Calculated properties

Crystal & Space group & System & Method & Remark & Result \\
\hline
CdZnSe2 & P3m1 & -3.6% biaxial strain in the (0001) plane & GGA-PBEsol & - & lowest Γ-point phonon frequency excluding acoustic modes (imaginary reported as negative) 38.06 cm^-1 \\
InTe$_{2}$ & P$\bar{3}$m1 & -1% isotropic strain within the (10$\bar{1}$0) plane & HSE & - & electronic density of states near the Fermi level (within about 0.2 eV) 0.481 states/eV per atom; ⟨v$_{F}$⟩ 8.495 10⁵ m/s \\
ZrSn2S2Se4 & Cm & at 4 GPa & HSE06+D3 & - & calculated electronic band gap 0.75 eV \\
ordered Sn$_{1.5}$Si$_{1.5}$Pb & P3m1 & 4 GPa & MS-B86bl & - & calculated electronic band gap 0.00 eV \\
SrPbH$_{2}$O$_{2}$ClBr & P3m1 & - & MS1 & - & direction-averaged hole mass m$_{h}$ (harmonic mean) 1.834 m_0 \\
NaClF & I4/mmm & +1.6% biaxial strain in the (110) plane & PET-MAD-S 1.6 (machine-learned potential) & - & E$_{strained}$ − E$_{unstrained}$ 1.552 meV/atom; mean in-plane stress σ$_{∥}$ (positive = tensile) 0.865 GPa \\
Ga$_{4}$GeSb$_{2}$Se & I$\bar{4}$2m & - & r²SCAN & - & formation energy from the elements -0.27 eV atom⁻¹ \\
Sr2Pd2Ag & C2/c & - & rVV10 & doubtful: it includes the strain energy of another functional's geometry & formation energy from the elements -0.55 eV atom⁻¹ \\